Formula & Space group & Case & Functional & Remark & Result \\
\hline
Ga3Al2N2Sb2P & Cm & - & DFT (LDA) & doubtful: it includes the strain energy of another functional's geometry & formation energy per atom -0.4 eV per atom \\
ScHfCuGa & F$\bar{4}$3m & - & DFT (r2SCAN) & - & theoretical bandgap energy 0.0 eV \\
Cu$_{2}$HgSiSe$_{4}$ & Pmn2$_{1}$ & Fe-for-Si substitution (Fe$_{\mathrm{Si}}$), on 1 of 4 sublattice sites & DFT-PBEsol & - & net μ$_{spin}$ per cell 4.001 μB; largest atomic spin magnetic moment 3.079 μB \\
ThIrSi$_{3}$ (100) surface & I4mm & 8.5-Å-thick slab & r2SCAN+D3(BJ)-ATM+SOC & - & mean density of states in a window of roughly ±0.2 eV centred on E$_{F}$ 0.308 states/eV per atom \\
InGa$_{2}$AlAs$_{4}$ & I$\bar{4}$2m & neutral As vacancy defect (v$_{\mathrm{As}}$), relative to the pure elements, supercell of 32 atoms & hybrid DFT (HSE06) & doubtful: it includes the strain energy of another functional's geometry & ΔE$_{f}$ 3.4 eV \\
InAlS$_{2}$ (100) surface & C2 & 15.0-Å-thick slab & hybrid DFT (HSE06) & doubtful: it includes the strain energy of another functional's geometry & surface formation energy 0.0 J/m² \\
InNbO$_{3}$ & - & two-dimensional structure & MS0 & - & IP 5.7 eV \\
TiNiGe$_{2}$ (100) surface & P4/nmm & 5.5-Å-thick slab & DFT (r2SCAN) & - & electron work function 4.6 eV \\
MoPd$_{5}$ & Cmmm & neutral Pd vacancy defect (v$_{\mathrm{Pd}}$) (site 2 of 3), 36-atom supercell, Mo-rich conditions & DFT-PBEsol & - & ΔE$_{f}$ 1.7 eV \\
Hf$_{2}$MoO$_{6}$ & P$\bar{1}$ & W-for-Mo substitution (W$_{\mathrm{Mo}}$), on 1 of 4 sublattice sites & DFT-PBEsol & doubtful: the moment doesn't fit the electron count, so bands are partly filled on this k-mesh & net μ$_{spin}$ per cell 7.778 μB; largest atomic spin magnetic moment 1.361 μB \\
pseudo-hollandite TlCr$_{5}$S$_{8}$ & - & neutral S vacancy defect (v$_{\mathrm{S}}$) (site 3 of 4), periodic cell with 28 atoms & DFT (r2SCAN) & not the ground state & theoretical occupied-unoccupied gap 0.068 eV \\
La$_{2}$ZnIn & P4/mmm & neutral In vacancy defect (v$_{\mathrm{In}}$), relative to the pure elements, supercell of 32 atoms & DFT (r2SCAN) & - & ΔE$_{f}$ 1.7 eV \\
Au5ZnSb & P4/mmm & - & DFT-PBEsol & - & mean density of states in a window of roughly ±0.4 eV centred on E$_{F}$ 0.386 states/eV per atom \\
MoFeRh14 & P4/mmm & Ni substituting for Rh (site 2 of 5), 1 in 28 & BEEF-vdW & - & mean density of states in a window of roughly ±0.4 eV centred on E$_{F}$ 1.236 states/eV per atom; spin polarization near E$_{F}$ 0.54 %; net μ$_{spin}$ per cell 7.512 μB; largest atomic spin magnetic moment 2.981 μB \\
beryllium selenide & - & As-for-Se substitution (As$_{\mathrm{Se}}$) in a sheet, doped with 12.5% arsenic & TASK & doubtful & electron work function 5.7 eV \\
Ba2PtZn2 & C2/m & Ni substituting for Pt, 1 in 6 & DFT (r2SCAN) & - & mean density of states in a window of roughly ±0.4 eV centred on E$_{F}$ 0.636 states/eV per atom \\